According to r2SCAN+rVV10, Ti(NMe2)4 adsorbed on bare monoclinic ZrO2(-111) (coverage 0.75 per nm², intact) has a shortest N-Zr bond length between adsorbate and surface of 2.29 Å, a shortest Ti-O bond length between adsorbate and surface of 2.06 Å, a largest-magnitude change in Ti-N bond length on adsorption (signed) of 0.295 Å, a largest-magnitude change in C-N bond length on adsorption (signed) of 0.031 Å and a largest-magnitude change in C-H bond length on adsorption (signed) of 0.014 Å.